Computed values

ScNbSi4 (F222) / GGA-PBEsol / DOS near E$_{F}$ (about ±0.2 eV): 0.351 states/eV per atom